First-principles data

r²SCAN+rVV10 gives triclinic C<sub>16</sub>H<sub>4</sub>F<sub>10</sub>N<sub>4</sub> (P-1, no. 2) an occupation n_2p per F atom of 5.2 and a mean energy of the filled fluorine 2p states measured from the valence band edge of -5.60 eV.

HSE06 hybrid DFT predicts that triclinic Hg<sub>2</sub>RuBr<sub>8</sub> (P-1, no. 2) has a theoretical min. direct gap of 1.30 eV.